Compound & Space group & Method & Median optical transition energy [eV] \\
\hline
rhombohedral MgTiCl6 (magnesium titanium chloride) & No. 148 & PBEsol & 4.689 \\